At the PET-OMat-S (machine-learned potential) level, Ga4 Ni3 (space group C2/m) shows a formation energy per atom of -0.3 eV/atom.

According to LDA, a neutral Sn(i) center in As3 K5 Sn1 (space group P21/c) (36-atom cell, from the pure elements) (remark: doubtful: it includes the strain energy of another functional's geometry) has an E_form of 0.9 eV.

At the PBEsol level, a neutral Vac(C) center in C2 Co6 Mg1 Ti1 (space group P4/mmm) (40-atom cell) shows a mean outward relaxation of the nearest neighbours around the defect of -0.059 Å and a displacement d_max of the most displaced host atom of 0.180 Å.

At the GFN1-xTB (tight binding) level, a neutral Vac(W) center (next to 3 S and 3 Se) in ordered WS0.5Se1.5 (space group Pmn21) (24-atom cell) shows a calculated HOMO-LUMO gap of 0.015 eV.